Computed values

Mg2VIn3S8 [R-3m, rhombohedral], neutral interstitial Mg, periodic cell with 28 atoms by HSE06 → density of states within about 0.4 eV of the Fermi energy 0.027 states/eV per atom, spin polarisation near the Fermi level 95.57 %, cell spin magnetic moment 6 μB, maximum site-projected spin moment 2.526 μB
BeHfSi [P63/mmc] by LAK (remark: doubtful: it includes the strain energy of another functional's geometry) → formation enthalpy -0.64 eV atom⁻¹
Ba4Bi2O(100) slab [I4mm, tetragonal], t_film = 5.2 Å by HSE06 (remark: doubtful: the cells may differ in a second way, such as a distortion that only some of them made, so their differences needn't come from the stated change) → calculated smallest valence-to-conduction band gap at the same k-point 0.946 eV
K2PtAs2(100) slab [Cmcm, orthorhombic], t_film = 9.5 Å by r2SCAN → surface energy γ 0.38 J m-2
Ti4AuInC2 [P-6m2, hexagonal], Pb-for-In substitution, 1 in every 4 substituted by r2SCAN → energy of substitution 0.31 eV
Ba2Se3(010) slab [Cmc21, orthorhombic], t_film = 17.6 Å by MACE-MPA-0 (machine-learned potential) → surface energy γ 0.32 J m-2
Y4O [Pm-3m, cubic], Cl-for-O substitution, 1 in every 8 substituted by optPBE-vdW (remark: doubtful: it includes the strain energy of another functional's geometry) → energy of substitution 2.94 eV
IrPdNi2Si2 [P4mm, tetragonal] by LDA → density of states within about 0.4 eV of the Fermi energy 0.367 states/eV per atom
Pt6Ni5Al(100) slab [C2/m, monoclinic], t_film = 12.9 Å by BEEF-vdW → work function Φ 5.42 eV
Hf3Ta2S5Se5 [P3m1, trigonal], I-for-S substitution (site 1 of 5), 1 in every 15 substituted by r²SCAN+D3(BJ) → density of states within about 0.4 eV of the Fermi energy 0.307 states/eV per atom
NbW2S3Se3 [P3m1], neutral S vacancy (site 3 of 3), 36-atom cell by GFN1-xTB (tight binding) (remark: doubtful: it relaxed to a cell whose proportions differ from the given one's by over 8%) → density of states within about 0.4 eV of the Fermi energy 0.397 states/eV per atom
AlAsO4(100) slab [Cmmm, orthorhombic], t_film = 6.0 Å by HSE06 → electron affinity (EA) 8.17 eV
Sr2PdAg3Sb4 [P-4m2, tetragonal], Ni-for-Ag substitution (5-fold site), 6.67% Ni doping by r2SCAN → density of states within about 0.4 eV of the Fermi energy 0.388 states/eV per atom
In6PSb5(100) slab [C2, monoclinic], t_film = 13.6 Å by HSE06 → calculated smallest valence-to-conduction band gap at the same k-point 1.025 eV
Rh3Al4 [R-3m, rhombohedral] by SCAN+rVV10 → calculated VBM–CBM gap 0.00 eV
PdGaF6 [P-1, triclinic] by r²SCAN+SOC → density of states within about 0.2 eV of the Fermi energy 0.604 states/eV per atom